Computed values

lanthanum lutetium oxide (space group #167) by DFT (r2SCAN) -> energy above hull 45 meV/atom, cohesive energy 7.09 eV/atom, density 8.15 g/cm³